1. intermetallic Sr3Zn7Al2 in R-3m, rhombohedral: r2SCAN meta-GGA DOS(E_F) 0.39 per eV per atom